Computed values

| Compound | Case | Theory | Remark | ΔBE(Co 2p3/2) vs. the substrate peak [eV] |
|---|---|---|---|---|
| bare Co(0001) surface | surface Co atom (bonded to 9 Co, and to N and 2 Si of the adsorbate; level with the adsorbate-free surface's top heavy atom) beside intact adsorbed trisilylamine, coverage 1.19 per nm² | RPBE ΔSCF on r2SCAN+rVV10 geometries | its lab check passed, but had no case like this; at best metastable, as a reacted form is lower; about the mean of a spin-split line | -0.08 |